Q: What does PBE give for a sheet of GeSb2Se2Te2 (+0.75% biaxial strain in its plane) (remark: doubtful)?
A: The electron affinity (EA) is 5.35 eV.

Task: estimate the PBE result for a sheet of TiSnS4 (+1% biaxial strain in its plane).
Answer: electron affinity (EA) 6.34 eV

Q: What does PBEsol give for an atomically thin sheet of CsF (cesium fluoride)?
A: The electron affinity (EA) is 0.70 eV.

Q: What does PBEsol give for an atomically thin sheet of WMoS2Te2 (+1% in-plane biaxial strain)?
A: The electron affinity (EA) is 3.85 eV.

Q: What does SCAN give for a sheet of GaTe?
A: The electron affinity (EA) is 3.73 eV.

Task: estimate the PBE result for an atomically thin sheet of Cr2F3Cl3 (in-plane uniaxial ε = +1.6%, ⊥ shortest lattice translation) (remark: doubtful).
Answer: electron affinity (EA) 4.62 eV

Task: estimate the HSE06@PBE result for a sheet of WMoO6 (+4.5% biaxial strain in its plane) (remark: doubtful).
Answer: electron affinity (EA) 6.42 eV

Q: What does HSE06 give for an atomically thin sheet of MoS2 (molybdenum disulfide) (+0.5% in-plane biaxial strain)?
A: The electron affinity (EA) is 4.15 eV.

Task: estimate the PBEsol result for an atomically thin sheet of SiP (silicon phosphide) (in the GeP lattice).
Answer: electron affinity (EA) 4.19 eV

Q: What does HSE06 give for an atomically thin sheet of Sr3SnO4 (remark: doubtful)?
A: The electron affinity (EA) is 2.45 eV.

Q: What does PBE give for an atomically thin sheet of Sn3GeSSe7 (+2% in-plane biaxial strain) (remark: doubtful)?
A: The electron affinity (EA) is 5.58 eV.

Task: estimate the r2SCAN result for a sheet of InSe.
Answer: electron affinity (EA) 4.27 eV

Q: What does PBE+SOC give for an atomically thin sheet of AsSbSTe2 (+1% in-plane biaxial strain)?
A: The electron affinity (EA) is 4.48 eV.

Q: What does RPBE give for an atomically thin sheet of InGa5Te5Se (+2.25% in-plane biaxial strain) (remark: doubtful)?
A: The electron affinity (EA) is 4.06 eV.

Q: What does PBE give for an atomically thin sheet of W3S4Se2 (remark: doubtful)?
A: The electron affinity (EA) is 4.03 eV.

Task: estimate the HSE06+D3(BJ) result for an atomically thin sheet of PbSnI6 (+2.4% in-plane biaxial strain).
Answer: electron affinity (EA) 5.06 eV